Simulation summary

4H-SiC, vacancy on the Si sublattice (VSi), 4H polytype, charge -2, spin 1, on the quasi-cubic site of Si, about Cs symmetry, nucleus: C with 3 Si at 1.82 Å, 3.37 Å from the atom with the most spin, mean of 2 alike | DD-PBE0 on HSE06 geometries (remark: not fully relaxed) | isotropic ¹³C hyperfine coupling a: 43.2 MHz | axial ¹³C hyperfine coupling b (A∥ = a + 2b): 21.7 MHz | net spin on the atom (in its Voronoi cell): 0.491 electrons